Calculated properties

[PBEsol ΔSCF on r2SCAN+rVV10 geometries] amorphous HfO₂ with a surface OH density of 6.7 nm⁻², N atom (in C7H11HfN; bonded to 2 C and Hf, and to Hf of the surface) of the adsorbed product of the step O-H* + O-Hf(C5H5)(NMe2)2* → (O)2Hf(C5H5)(NMe2)* + HNMe2 (earlier: HfCp(NMe2)3 binds at O-H and loses NMe2 as HNMe2), at a coverage of 0.84/nm² (remark: its lab check passed, but had no case like this; one small patch, and a learned potential made the glass; the product may have lower forms): BE(N 1s) relative to E_vac of the surface prior to adsorption (single-line experimental calibration) = 402.61 eV
[PBEsol ΔSCF on r2SCAN+rVV10 geometries] amorphous Si₃N₄ with areal densities of 4.3 × 10¹⁴ NH₂/cm² and 4.3 × 10¹⁴ NH/cm², N atom (in a molecule with no bond to the surface; bonded to 2 H and C; accepting an H bond from N, donating 2 H bonds to N) of intact adsorbed aniline, at a coverage of 0.86/nm² (remark: its lab check passed, but had no case like this; one small patch, and a learned potential made the glass; the surface is metastable, as it has a lower form): BE(N 1s) relative to E_vac of the surface prior to adsorption (single-line experimental calibration) = 402.82 eV, binding energy offset of the nitrogen 1s photoemission peak from the substrate's own peak = 1.65 eV